Calculated properties

| Compound | Space group | Case | Functional | Remark | Result |
|---|---|---|---|---|---|
| AlAs:Se (F-43m, N_Se = 6.8×10²⁰ cm⁻³, 3.12% of As sites) | - | regularly spaced neutral dopants, constrained to the pristine r2SCAN cell, no SO coupling | TASK on r2SCAN geometries | the same calculation in HSE06 missed its lab check | Fermi level above the valence band edge 2.770 eV; optical effective mass of the electrons 0.385 m_e; unscreened plasma energy 1.56 eV |
| monoclinic hafnium oxide | P2_1/c, No. 14 | Cu–S complex (Cu_i–S_O), lowest-energy configuration for each charge state | r²SCAN | not checked against measurements | lowest principal value of the elastic dipole (positive if it expands the crystal) (charge +1, Fermi level at the valence band top) 3.8 eV; middle principal value of the elastic dipole (positive if it expands the crystal) (charge +1, Fermi level at the valence band top) 10.7 eV; highest principal value of the elastic dipole (positive if it expands the crystal) (charge +1, Fermi level at the valence band top) 29.1 eV |
| 4H-silicon carbide | - | C–Al complex (C_i–Al_Si), 4H polytype, charge -1, on the Si site with 4 C at 1.88 to 1.89 Å and the C site with 4 Si at 1.88 to 1.90 Å, atom: C with 1 C at 1.34 Å, 2 Si at 1.78 to 1.87 Å and 1 Al at 2.12 Å, part of the defect | PBEsol ΔSCF on r2SCAN geometries | such values missed their lab check | core-level C 1s binding-energy shift (relative to the mean over C's sites in the perfect crystal) -0.51 eV |
| Si-Si bond cleavage in Si(OH)3-SiH2F (a cluster model of silicon) by HF2⁻ in aqueous solution | - | explicit solvation by 3 further H2O, 1 mol dm⁻³ etchant, by an associative mechanism | ωB97M-V/C-PCM//B3LYP-D4 | this method missed its lab check | Gibbs energy barrier at 25 °C (largest rise from the reactants or any minimum reached first) 53.6 kJ/mol; log10 of the Eyring rate per bond in s⁻¹ (25 °C, 1 mol/L of etchant) 3.4 |